Calculations on a surface O atom (bonded to Si, and to V of the adsorbate; 0.4 Å below the adsorbate-free surface's top heavy atom) beside the adsorbed product of the step O-H* + VCl4 → O-VCl3* + HCl on hydroxylated α-cristobalite SiO₂(101) (single silanols, 4.9 OH/nm²) (coverage 0.61 per nm²) with HSE06 ΔSCF on r²SCAN+rVV10 geometries (remark: its lab check passed, but had no case like this; the product may have lower forms) yield a core-level O 1s binding energy (from the vacuum level of the adsorbate-free surface, calibrated to one measured line) of 537.55 eV and a core-level O 1s binding-energy shift (relative to the substrate's own line) of -0.40 eV.
With r²SCAN ΔSCF on r²SCAN+rVV10 geometries, we obtain for a surface O atom (bonded to 2 Zr, and to Al of the adsorbate; level with the adsorbate-free surface's top heavy atom) beside intact adsorbed AlMe2Cl on bare monoclinic ZrO2(-111) (coverage 0.75 per nm²) (remark: its lab check passed, but had no case like this) a core-level O 1s binding energy (from the vacuum level of the adsorbate-free surface, calibrated to one measured line) of 535.12 eV, a core-level O 1s binding-energy shift (relative to the substrate's own line) of -0.03 eV, an initial-state part of the O 1s shift (relative to the substrate's own line) of -0.54 eV and a final-state (screening) part of the O 1s shift (relative to the substrate's own line) of 0.51 eV.
Calculations on a surface O atom (bonded to Hf, and to Si of the adsorbate; accepting an H bond from O; 1.0 Å below the adsorbate-free surface's top heavy atom) beside reacted SiI4 (split into I3Si (on O) and I (on Hf)) on amorphous HfO₂ bearing 6.7 OH groups per square nanometer (coverage 0.84 per nm²) with r²SCAN ΔSCF on r²SCAN+rVV10 geometries (remark: its lab check passed, but had no case like this; one small patch, and a learned potential made the glass; other products may be lower) yield a core-level O 1s binding energy (from the vacuum level of the adsorbate-free surface, calibrated to one measured line) of 535.79 eV, a core-level O 1s binding-energy shift (relative to the substrate's own line) of 1.44 eV, an initial-state part of the O 1s shift (relative to the substrate's own line) of 1.03 eV and a final-state (screening) part of the O 1s shift (relative to the substrate's own line) of 0.41 eV.
With HSE06 ΔSCF on r²SCAN+rVV10 geometries, we obtain for an O atom (bonded to H and C, and to Zn of the surface; donating an H bond to O) of intact adsorbed EtOH on pristine (10-10)-oriented slab of wurtzite-phase ZnO (coverage 0.75 per nm²) a core-level O 1s binding energy (from the vacuum level of the adsorbate-free surface, calibrated to one measured line) of 537.92 eV and a core-level O 1s binding-energy shift (relative to the substrate's own line) of 2.55 eV.